According to ωB97X-D3(BJ), the encounter complex in the gas-phase protolytic reaction of WO₂Cl₂ with PH₃ yielding WO₂(PH₂)Cl and HCl (S = 0) has a H-Cl distance (bond that the reaction forms) of 3.21 Å and a H-Cl Mayer bond order (bond that the reaction forms) of 0.00.

According to ωB97X-D3(BJ), CrO₂Cl₂ + SiH₂Cl₂ → CrO₂(SiHCl₂)Cl + HCl (silylation, gas phase) has a H-Cl distance (new bond in the second product) of 1.28 Å and a H-Cl Mayer bond order (new bond in the second product) of 0.99.

At the ωB97X-D3(BJ) level, the transition state for the protolysis reaction ZrCl₄ + CH₃CH(CH₃)OH → Zr(CH₃CH(CH₃)O)Cl₃ + HCl in the gas phase (via the spin-singlet route) shows a H-Cl distance (forming bond) of 1.42 Å and a H-Cl Mayer bond order (forming bond) of 0.69.

According to ωB97X-D3(BJ), the reactant complex of the gas-phase protolysis AlCl2F + HF → AlClF2 + HCl (singlet) has a H-Cl distance (bond that the reaction forms) of 3.69 Å and a H-Cl Mayer bond order (bond that the reaction forms) of 0.00.

At the ωB97X-D3(BJ) level, the encounter complex in the gas-phase protolytic reaction of WCl₄F with HF yielding WCl₃F₂ and HCl (multiplicity = 2) shows a H-Cl distance (bond that the reaction forms) of 2.37 Å and a H-Cl Mayer bond order (bond that the reaction forms) of 0.06.

At the ωB97X-D3(BJ) level, the activated complex in the gas-phase protolytic reaction between Sn(NH₂)Cl₃ and NH₃ that yields Sn(NH₂)₂Cl₂ and HCl (via the spin-singlet route) shows a H-Cl distance (forming bond) of 1.45 Å and a H-Cl Mayer bond order (forming bond) of 0.68.

At the ωB97X-D3(BJ) level, the product-side complex in the gas-phase protolytic ligand exchange InHCl₂ + H₂ → InH₂Cl + HCl (S = 0) shows a H-Cl distance (bond that the reaction forms) of 1.30 Å and a H-Cl Mayer bond order (bond that the reaction forms) of 0.90.

According to ωB97X-D3(BJ), the transition state of the gas-phase protolysis RhClI2 + HI → RhI3 + HCl (singlet path) has a H-Cl distance (forming bond) of 1.98 Å and a H-Cl Mayer bond order (forming bond) of 0.18.

According to ωB97X-D3(BJ), the transition state of the gas-phase protolysis WOCl2I2 + HI → WOClI3 + HCl (singlet path) has a H-Cl distance (forming bond) of 1.86 Å and a H-Cl Mayer bond order (forming bond) of 0.20.

At the ωB97X-D3(BJ) level, the reactant complex of the gas-phase protolysis ScCp2Cl + CH3CH2OH → Sc(CH3CH2O)Cp2 + HCl (singlet) shows a H-Cl distance (bond that the reaction forms) of 2.34 Å and a H-Cl Mayer bond order (bond that the reaction forms) of 0.07.